Crystal; Symmetry; Case; Theory; Isotropic part of the nitrogen-14 hyperfine tensor [MHz]; Nitrogen-14 anisotropic hyperfine parameter (A∥ − a)/2 [MHz]; ¹⁴N nuclear quadrupole coupling constant [MHz]; Asymmetry parameter η; ∫(ρ↑ − ρ↓) dV over the atom's Voronoi cell [electrons]; Site-projected net spin of s character (PAW sphere) [electrons]
wurtzite aluminium nitride; P6_3mc; Ge_Al–Li_Al pair, charge 0, spin 1/2, about Cs symmetry, nucleus: N with 4 Al at 1.89 to 1.90 Å, 2.88 Å from the atom with the most spin; HSE06 hybrid DFT; 3.46; 2.49; 0.19; 0.27; 0.043; 0.002